DFT-PBEsol predicts that lanthanum lutetium fluoride (LaLuF6) in P2/m has a lowest q = 0 optical phonon frequency ν_opt (minus sign if imaginary) of -74.57 1/cm.

MACE-MPA-0 (machine-learned potential) predicts that scandium gallium nitride (Sc5GaN6) in P-3m1 has a lowest q = 0 optical phonon frequency ν_opt (minus sign if imaginary) of 86.05 1/cm.

SevenNet-0 (machine-learned potential) predicts that Si2GeSn in P3m1 (-2% biaxial strain in the (0001) plane) has a lowest q = 0 optical phonon frequency ν_opt (minus sign if imaginary) of 77.53 1/cm.

SevenNet-l3i5 (machine-learned potential) predicts that rubidium lithium tantalum oxide (RbLiTa2O6) in P4/mmm has a lowest q = 0 optical phonon frequency ν_opt (minus sign if imaginary) of -202.5 1/cm.

DFT-PBEsol gives cadmium zinc sulfide (CdZnS2) in P3m1 ((0001) plane strained biaxially by +1%, remaining dimensions unchanged) a lowest q = 0 optical phonon frequency ν_opt (minus sign if imaginary) of 35.78 1/cm.

DFT-PBEsol gives scandium aluminum oxide (ScAl3O6) in P-3m1 ((0001)-plane biaxial strain: -1%) a lowest q = 0 optical phonon frequency ν_opt (minus sign if imaginary) of 138.5 1/cm, an ε_∞ (isotropic average) of 3.686, a n_∞ (orientational average) of 1.920 and an extraordinary minus ordinary refractive index of -0.074.

DFT-PBEsol gives Ge3Si3N8 in C2 (+2.4% axial strain along [001] at fixed cross-section) a lowest q = 0 optical phonon frequency ν_opt (minus sign if imaginary) of 178.5 1/cm and an ε_∞ (isotropic average) of 5.322.

PET-MAD-S 1.6 (machine-learned potential) predicts that Ga2AlAs2Sb in I-4m2 ((001)-plane biaxial strain: +0.5%) has a lowest q = 0 optical phonon frequency ν_opt (minus sign if imaginary) of 69.78 1/cm.